First-principles data

Q: What does PBE+U give for trigonal CrAg2F6 in P-3m1, No. 164?
A: The energy of formation is -2.1 eV per atom.

Task: estimate the PBE+U result for Ba2WVO6 in Fm-3m.
Answer: energy of formation -2.8 eV per atom

Q: What does SevenNet-l3i5 (machine-learned potential) give for trigonal ReNbS4 in P-3m1, No. 164 (remark: doubtful: it includes the strain energy of another functional's geometry)?
A: The energy of formation is -0.6 eV per atom.

Q: What does DFT-PBEsol give for hexagonal GeO2 in P63/mmc, No. 194?
A: The energy of formation is -1.5 eV per atom.
In experiments on GeO2 (phase not stated), the formation enthalpy is -580 kJ/mol (298 K).

Task: estimate the SevenNet-l3i5+D3(BJ) (machine-learned potential) result for rhombohedral HfCs2Cl3I3 in R3m, No. 160.
Answer: energy of formation -1.9 eV per atom

Task: estimate the DFT (LDA) result for cubic SnFeOs2 in Fm-3m, No. 225 (remark: doubtful: it includes the strain energy of another functional's geometry).
Answer: energy of formation 0.5 eV per atom

Q: What does DFT-PBE give for cubic Ru2LaNaO6 in Fm-3m, No. 225?
A: The energy of formation is -1.6 eV per atom.

Q: What does PW91 give for AgSrAsS3 in Cc (remark: doubtful: it includes the strain energy of another functional's geometry)?
A: The energy of formation is -0.8 eV per atom.